Calculated properties

With PBE0-D3(BJ)//ωB97X-D3(BJ), we obtain for the gas-phase dissociative electron attachment e⁻ + TiHF3 → TiHF2 + F⁻ (remark: not checked against measurements) a thermochemical threshold energy at 0 K of 2.60 eV.
With r2SCAN+rVV10, we obtain for the band of the antisymmetric C-H stretch of CH3 bonded to N (2 modes per cell) at the reacting site after the step N-H* + SiMe3(NMe2) → N-SiMe2(NMe2)* + CH4 on (0001) surface of β-Si3N4 bearing 6.0 NH2 and 6.0 NH per square nanometer (slab model with a cell area of 1.5 nm²) (remark: such values missed their lab check in r2SCAN+rVV10; the product may have lower forms) a harmonic wavenumber (intensity-weighted mean) of 3103 cm-1, an anharmonic wavenumber (Morse estimate) of 2977 cm-1 and a harmonic wavenumber with D in place of H of 2293 cm-1.
With HSE06 + transition-state theory with r2SCAN prefactors, we obtain for oxygen vacancy in 4:2:3 amorphous In-Ga-Zn oxide (In:Ga:Zn cation ratio) (168-atom model no. 3) (remark: a learned potential made the glass; not checked against measurements; corrected for the glass's own relaxation) a log10 of the defect's diffusivity in cm²/s (at 100 °C, Fermi level at the conduction band minimum, with trapping at charge 0) of -22.8, a log10 of the defect's diffusivity in cm²/s (at 200 °C, Fermi level at the conduction band minimum, with trapping at charge 0) of -18.2, a log10 of the defect's diffusivity in cm²/s (at 300 °C, Fermi level at the conduction band minimum, with trapping at charge 0) of -15.1 and a log10 of the defect's diffusivity in cm²/s (at 400 °C, Fermi level at the conduction band minimum, with trapping at charge 0) of -12.8.
With HSE, we obtain for Nb replacing Al (Nb(Al)) in zinc-blende aluminium arsenide (F-43m, cubic) an emission width at 300 K (electron capture at charge +1) of 0.23 eV.
With GGA-PBEsol, we obtain for MgY2Ge2 (P4/mbm, tetragonal) (structure optimized with r2SCAN) a mean Fermi velocity of 4.65 ×10⁵ m/s.
Calculations on the gas-phase oxidative addition RhCp(CO) + Si2H6 → Rh(SiH3)2Cp(CO) with r2SCAN-D4//ωB97X-D3(BJ) (remark: the same calculation in ωB97M-V missed its lab check on transition metals' reaction enthalpies) yield a reaction enthalpy at 298 K of -273.5 kJ/mol.
With r²SCAN, we obtain for Cu diffusion along the (10-13)[1-210] symmetric tilt grain boundary in hcp Ru (remark: this method missed its lab check) a migration barrier of the pair of substitutional Cu and a vacancy on Ru sites (along [1-210]) of 1.19 eV and a migration barrier of the pair of substitutional Cu and a vacancy on Ru sites (along [30-3-2]) of 2.97 eV.
Calculations on Al(N(CH3)2)(EtCp) adsorbed on Al-terminated RuAl(100) with rev-vdW-DF2 (remark: this method missed its lab check) yield a formation energy (against Al(s), CH4(g), NH3(g) and H2(g)) of 6.79 eV.
With PBE0-D3(BJ)//ωB97X-D3(BJ), we obtain for the gas-phase electron-impact dissociative ionization MoBr(CO)3 + e⁻ → Br⁺ + Mo(CO)3 + 2e⁻ (remark: not checked against measurements) a thermochemical threshold energy at 0 K of 14.80 eV.
Calculations on Mn on Ga's site in β-Ga2O3 (C2/m) (on the 4i site with 6 O neighbours at a mean 2.00 Å, with the pure elements as reservoirs) with rev-vdW-DF2 with HSE06 band edges (remark: not checked against measurements) yield a formation energy with Fermi level in mid gap of -0.20 eV and a most stable charge with Fermi level in mid gap of 1 e.
With binary-encounter-Bethe (BEB) theory on Hartree-Fock orbitals with an ωB97M-V threshold, we obtain for gaseous TaHCl (name: chlorohydridotantalum) (remark: not checked against measurements; Hartree-Fock's electronic state may differ from DFT's; a ground state's spin is unsure) a peak total electron-impact ionization cross section of 9.16 Å² and an electron energy at the peak of the ionization cross section of 62 eV.
With r²SCAN, we obtain for a Zn atom (bonded to 3 O; to 5 O without the defect; 2.23 Å from the defect) at an O vacancy (charge +2; the missing O was bonded to 1 Ga and 3 Zn; nearest metals Zn at 2.2 Å, Ga at 2.5 Å, Zn at 2.6 Å, Zn at 2.7 Å and Zn at 3.4 Å) in amorphous 1:3:6 indium-gallium-zinc oxide (remark: not checked against measurements; a learned potential made the glass; without the cell's charged background, about 0.2 eV higher per unit of positive charge; with the core hole its sign may differ) an initial-state Zn 1s binding-energy shift (relative to its element's mean in the defect-free film) of 1.20 eV and an initial-state Zn 1s binding-energy shift (relative to the same atom without the defect) of 0.81 eV.
With ωB97M-V//ωB97X-D3(BJ), we obtain for gaseous CH3CBrCH3 (remark: not checked against measurements) an adiabatic electron affinity of 0.71 eV.
Calculations on La2O3 (P-3m1) (A-type structure, in shear on (0001) along [-12-10], other stresses relaxed) with r²SCAN (remark: the indices depend on the axes' setting, which may be turned 180° about c from the usual one) yield a volume change (at 21% shear strain) of 6.3 %.
Calculations on a Ga atom (bonded to 4 O; 3.39 Å from the defect) at an O vacancy holding two H (charge 0; as two H on metals; the missing O was bonded to 2 In and 2 Zn; nearest metals Zn at 1.8 Å, In at 2.2 Å, In at 2.4 Å, Zn at 3.0 Å and Ga at 3.4 Å) in amorphous In-Ga-Zn oxide (In:Ga:Zn = 1:1:2) with LAK on r2SCAN geometries (remark: such values missed their lab check; a learned potential made the glass) yield a quadrupole coupling C_Q of ⁷¹Ga of -11.3 MHz.
With rev-vdW-DF2, we obtain for the reaction Al(CH3)3Cl* → Al(CH3)2Cl* + CH3* on Al/Sc-terminated Al3Sc(111) a Al-C distance in the transition state (breaking bond) of 2.17 Å, a magnitude of the transition state's imaginary frequency (rigid slab) of 72 cm-1, a net Bader charge on the adsorbate in the transition state of -0.87 e and a zero-point correction to the forward barrier of -0.01 eV.